Crystal; Symmetry; Functional; Volume [Å³ per atom]
tetragonal Co₃AgAl₄ intermetallic; P4/mmm; HSE06; 12.5
monoclinic Pb₆SSeTe₄; Cm; GFN1-xTB (tight binding); 28.4
tetragonal SnCs₂Cl₂At₂; I4/mmm; r2SCAN; 44.2
trigonal IrRhCoCu intermetallic; P3m1; r2SCAN; 13.0